Computed values

formula & space group & functional & largest lasting moment of a d shell in the paramagnet [μB] & largest instantaneous moment of a d shell [μB] \\
\hline
MnWB4 & #71 & PBEsol+DMFT & 2.714 & 3.098 \\